DFT results

Q: What does HSEsol give for tetragonal RbSn$_2$Br$_5$ [I4/mcm, No. 140]?
A: The net magnetic moment μ is 0.00 μB per atom.

Q: What does DFT (r2SCAN) give for KCa7 [Im-3m]?
A: The net magnetic moment μ is 0.00 μB per atom.

Q: What does DFT (PBE) give for SrCo3Ru3As4 [P-6m2]?
A: The average volume per atom is 14.8 Å^3/atom.

Task: estimate the DFT (r2SCAN) result for Nb2WAu2 [P4/nmm].
Answer: B$_0$ 199 GPa

Task: estimate the DFT (r2SCAN) result for monoclinic LaCBr [C2/m, No. 12].
Answer: theoretical density 4.87 g/cc, energy relative to the most stable decomposition products 21 meV atom⁻¹, energy of cohesion 5.62 eV per atom and DOS at E$_F$ 0.39 per eV per atom

Task: estimate the r²SCAN+rVV10 result for cubic Cs$_2$HgTe [Fm-3m, No. 225].
Answer: theoretical lowest direct bandgap 2.31 eV

Task: estimate the hybrid DFT (HSE06) result for monoclinic Rb$_3$YCl$_6$ [P2$_1$/c, No. 14].
Answer: average volume per atom 35.1 Å^3/atom

Q: What does DFT (r2SCAN) give for trigonal LaNi$_4$CuH$_6$ [P3m1, No. 156]?
A: The site magnetic moment (max.) is 0.57 μB, the magnetic polarization J is 0.00 T, the absolute value of the spin polarization at E$_F$ is 0.0 % and the energy of the lowest non-ferromagnetic order relative to the ferromagnetic state is -14 meV per magnetic atom.

Q: What does DFT (r2SCAN) give for rhombohedral Mg$_3$MoO$_6$ [R3, No. 146]?
A: The theoretical density is 4.20 g/cc, the energy relative to the most stable decomposition products is 44 meV atom⁻¹ and the energy of cohesion is 5.42 eV per atom.

Task: estimate the hybrid DFT (HSE06) result for cubic K$_2$CrReO$_6$ [Fm-3m, No. 225].
Answer: magnetic polarization J 0.00 T

Task: estimate the PBEsol against the same mixture result for orthorhombic LiO$_3$ [Imm2, No. 44] (compare: mixture).
Answer: PBEsol decomposition energy ΔE$_{decomp}$ (compound minus competing-phase mixture) 32 meV atom⁻¹

Task: estimate the DFT (r2SCAN) result for tetragonal TlBCl$_4$ [I-42m, No. 121].
Answer: net magnetic moment μ 0.00 μB per atom

Task: estimate the r²SCAN+U result for NiPO4 [Cmcm].
Answer: net magnetic moment μ 0.44 μB per atom

Q: What does DFT (PBE) give for HgAs2O6 [P-31m]?
A: The theoretical density is 6.85 g/cc, the energy relative to the most stable decomposition products is -40 meV atom⁻¹ and the energy of cohesion is 3.74 eV per atom.

Q: What does r²SCAN+U+rVV10 give for tetragonal K$_2$CrF$_5$ [P4/mmm, No. 123]?
A: The theoretical lowest direct bandgap is 3.42 eV.

Task: estimate the DFT (r2SCAN) result for YRhGa [Pnma].
Answer: net magnetic moment μ 0.00 μB per atom